DFT results

Formula, System, Functional, Remark, XPS chemical shift ΔE_b of the O 1s level relative to its mean in the defect-free film [eV]
InGaZnO₄ in the amorphous phase, "O atom (neighbours Ga at 1.80 Å (which has 4 O), Zn at 1.91 Å (4 O), In at 2.18 Å (5 O)), quenched structure 1, no defects", LAK ΔSCF on r2SCAN geometries, not checked against measurements; a learned potential made the glass, 0.14